{"compound": "SbSeCl", "space_group": "P21/m", "method": "r2SCAN+D3(BJ)", "remark": "doubtful: it relaxed to a cell whose proportions differ from the given one's by over 8%", "harmonic mean of the directional hole effective masses [m0]": 1.478}
{"compound": "TaV₂Si₆(001) surface", "space_group": "C222", "system": "12.8 Å thick film", "method": "DFT (LDA)", "workfunction [eV]": 4.3}